## PrY3S6 (space group P21/m), (100) surface, ending in S over Y and S, from the bulk band edges
HSE results
remark: 4f levels left out
EA: 3.9 eV

## RbY3F10 (space group Fm-3m), (100) surface, ending in Y over half a plane of Rb and 4 F, from the bulk band edges
HSE results
EA: -0.3 eV

## Sr3ScSb3 (space group P21/c), (001) surface, ending in Sr over Sb, from the bulk band edges
HSE results
EA: 1.9 eV

## Mg2P4SiSn (space group #82), (001) slab, top layer a half-occupied layer of P, then MgSn, from the bulk band edges
r²SCAN results
EA: 3.8 eV

## ordered Ba0.75Sr0.25F2 (space group #139), (110) slab, top layer BaSrF4, then Ba2F4, from the bulk band edges
HSE results
EA: -0.3 eV

## B2FeInO6 (space group #148), (01-12) slab, top layer a half-occupied layer of B2O2, then 2 O, from the bulk band edges
HSE results
EA: 5.0 eV

## Ba4In2O7 (space group #63), (021) slab, top layer a half-occupied layer of In, then Ba, from the bulk band edges
r2SCAN+rVV10 results
EA: 1.3 eV

## Ca4SiN4 (space group P21/c), (001) surface, ending in Ca over N, from the bulk band edges
r²SCAN results
EA: 0.1 eV

## Ba3B2N4 (space group P212121), (011) surface, ending in half a plane of Ba2N2 over Ba, from the bulk band edges
r²SCAN results
EA: 0.1 eV

## MgO4Te (space group #13), (010) slab, top layer 2 O, then Mg, from the bulk band edges
r²SCAN results
EA: 5.1 eV

## rubidium cadmium bromide (RbCdBr3) (space group #62), (011) slab, top layer Br, then Cd, from the bulk band edges
r2SCAN+rVV10 results
EA: 3.5 eV

## In4AsP3 (space group Amm2), (010) surface, ending in In2P2 over In2AsP, from the bulk band edges
HSE results
EA: 4.3 eV

## Th2S3-type titanium sesquioxide, (001) slab, top layer TiO, then O, from the bulk band edges
r2SCAN+U results
EA: 2.9 eV

## BaF3 (space group #59), (010) slab, top layer F, then BaF, from the bulk band edges
HSE results
EA: 5.5 eV

## CsNO3 (space group P31), (11-20) surface, ending in O over 2 O and Cs3N3O2, from the bulk band edges
HSE results
EA: 1.7 eV

## Br9Cs3Nb2 (space group #194), (10-10) slab, top layer Br, then a half-occupied layer of Cs and 4 Br, from the bulk band edges
r2SCAN+rVV10 results
EA: 3.7 eV